Simulation summary

Crystal  Symmetry  Case  measured  Method  Remark  Result
Hg₆S₃Se₂Te  #156  -  -  Stillinger-Weber (force field)  without LO-TO splitting  highest zone-center phonon 338 cm⁻¹
Hf₂SnSiO₈  #119  biaxial ε_∥ = +1%, (100) plane  -  PBE  -  lattice constant c 6.481 Å; density 7.109 g/cm³; mean distance to the nearest neighbour 1.855 Å; shortest distance from Hf to its first shell of neighbours 2.061 Å; longest distance from Hf to its first shell of neighbours 2.260 Å; strain normal to the (100) plane -0.953 %
Bi₂SeTe₂  -  2D sheet  -  HSE06  -  calculated band gap 1.46 eV
AgLiTaNbO₆  #146  -  -  PBEsol  doubtful  electron effective mass 1.14 electron masses
CuPt-ordered InGaSb2  R3m  -0.75% biaxial strain in the (0001) plane  -  PBEsol  -  lattice constant a 4.433 Å; lattice constant c 22.04 Å; density 5.685 g/cm³; mean distance to the nearest neighbour 2.687 Å; shortest distance from In to its first shell of neighbours 2.767 Å; longest distance from In to its first shell of neighbours 2.816 Å
corundum-type Mg4Ta2O9  P-3c1  -  -  rSCAN  -  calculated band gap 4.77 eV
VO₂(R)  -  -  formation enthalpy -2.46 eV/atom (tetragonal)  PBE  -  formation energy -2.34 eV per atom
CoPdGe₂  #31  -  -  PW91  -  density of states within about 0.2 eV of the Fermi level 0.413 states/eV per atom
Pb₂HfTiO₆  #123  -  -  PBEsol  doubtful  electron effective mass 0.74 electron masses
LaMnAu₂  #123  -  -  PBEsol  -  magnetic moment 1.03 μB per atom
wurtzite InAs  -  -  a = 4.274 Å (wurtzite); InAs (zincblende, F-43m): density 5.67 g/cm³ (300 K)  LDA  -  lattice constant a 4.259 Å; lattice constant c 7.001 Å; density 5.731 g/cm³; mean distance to the nearest neighbour 2.612 Å; shortest distance from In to its first shell of neighbours 2.612 Å; longest distance from In to its first shell of neighbours 2.619 Å
ordered Hf₀.₁₂₅Ti₀.₈₇₅Si  #6  uniaxial [100] strain of -2.4%  -  r²SCAN  -  density of states within about 0.4 eV of the Fermi level 0.353 states/eV per atom; energy relative to the unstrained cell 7.715 meV/atom; uniaxial stress, positive in tension -6.941 GPa
Ti3Ta2Nb3C4  P3m1  -  -  PET-OMAD-S (machine-learned potential)  -  volume 13.4 Å³ per atom
α-GaN  -  -  static permittivity 9 (hexagonal, 298 K)  PBEsol  -  static dielectric constant 10.4
Pt2Ni2GeSi3  Pm  +1.6% biaxial strain in the (001) plane  -  MS2  -  density of states within about 0.2 eV of the Fermi level 0.281 states/eV per atom
CoPd  #156  -  CoPd (phase not stated): ordered moment 2 μB (for Co, neutron diffraction)  PBEsol  -  density of states within about 0.2 eV of the Fermi level 0.933 states/eV per atom; spin polarisation near the Fermi level -66.95 %; largest spin moment on one atom 1.938 μB